[r2SCAN+rVV10] AlMe2Cl adsorbed on bare Ge(100), with buckled dimers (p(2×2)), coverage 0.78 per nm², reacted: split into AlCH3Cl (on Ge) and CH3 (on Ge), 1 Al-C bond opened (remark: this method missed its lab check; counts from the monomer, though the vapour can be largely dimers; other products may be lower): reactive adsorption energy from the gas (negative if exothermic) = -1.96 eV